Simulation summary

r2SCAN+U shifted to the HSE06 gap run on Ti3K5F14 (space group P4/mnc) finished: energy at which direct absorption first reaches 1 per micrometre = 3.15 eV, computed energy difference ΔE (absorption onset minus band gap) = 0.00 eV, energy at which direct absorption first reaches 10 per micrometre = 3.16 eV, 589 nm absorption coefficient due to k-conserving transitions = 0.00 per μm, ideal PCE at 0.5 μm absorber thickness (direct transitions only) = 1.2 %
r2SCAN shifted to the HSE06 gap run on NpCuO4 (space group P21/c) finished: energy at which direct absorption first reaches 1 per micrometre = 3.10 eV, computed energy difference ΔE (absorption onset minus band gap) = 0.20 eV, energy at which direct absorption first reaches 10 per micrometre = 3.34 eV, 589 nm absorption coefficient due to k-conserving transitions = 0.00 per μm, ideal PCE at 0.5 μm absorber thickness (direct transitions only) = 3.4 %
r2SCAN+U shifted to the HSE06 gap run on KLiMn2F6 (space group R3) finished: energy at which direct absorption first reaches 1 per micrometre = 6.19 eV, computed energy difference ΔE (absorption onset minus band gap) = 0.95 eV, energy at which direct absorption first reaches 10 per micrometre = 6.86 eV, 589 nm absorption coefficient due to k-conserving transitions = 0.00 per μm, ideal PCE at 0.5 μm absorber thickness (direct transitions only) = 0.0 %
r2SCAN+rVV10 shifted to the HSE06 gap run on Zn2BiRbBr8 (space group R-3) finished: energy at which direct absorption first reaches 1 per micrometre = 3.75 eV, computed energy difference ΔE (absorption onset minus band gap) = 0.16 eV, energy at which direct absorption first reaches 10 per micrometre = 4.05 eV, 589 nm absorption coefficient due to k-conserving transitions = 0.00 per μm, ideal PCE at 0.5 μm absorber thickness (direct transitions only) = 0.4 %